Ba2Co9O14 (space group R-3) | HSE | calculated smallest valence-to-conduction band separation at the same k-point: 3.23 eV
Sc9Hf2Zr (space group P4/mmm) | r²SCAN | Drude plasma energy ħΩ_p: 2.21 eV | vF,rms: 2.20 ×10⁵ m/s | ρ·λ: 24.6 ×10⁻¹⁶ Ω m² | minimum plasma energy ħω_p: 1.14 eV | highest plasma frequency ωp in any direction: 2.58 eV | resistivity × MFP along the best axis: 18.5 ×10⁻¹⁶ Ω m²
CoNi5Rh2 (space group I4/mmm) | r²SCAN | μ_0M_s: 0.97 T | spin polarization at the Fermi level: -64 %
Cu2AuGeSe4 (space group I-42m) | r²SCAN | E_f: -0.22 eV atom⁻¹
Ba2LaTeO6 (space group C2/m) | r²SCAN | per-atom electron population of the occupied Te(5s) states: 1.2 | Te 5s-band center vs. EF (occupied states): -9.97 eV | per-atom electron population of the occupied Te(5p) states: 1.5 | Te 5p-band center vs. EF (occupied states): -7.10 eV | per-atom electron population of the occupied O(2p) states: 5.0 | O 2p-band center vs. EF (occupied states): -4.42 eV
V4CrMn5 (space group P4/mmm) | r²SCAN | logarithmic derivative of the magnetic moment with respect to volume: 1.42 | modulus of hydrostatic compression: 90.3 GPa
K3Y(AsO4)2 (space group P-3m1) | r²SCAN | r2SCAN band gap before spin-orbit correction: 4.76 eV
ScZrPd (space group Cmcm) | r²SCAN | Drude plasma energy ħΩ_p: 3.56 eV | vF,rms: 3.64 ×10⁵ m/s | ρ·λ: 15.6 ×10⁻¹⁶ Ω m² | minimum plasma energy ħω_p: 1.90 eV | highest plasma frequency ωp in any direction: 4.40 eV | resistivity × MFP along the best axis: 10.3 ×10⁻¹⁶ Ω m²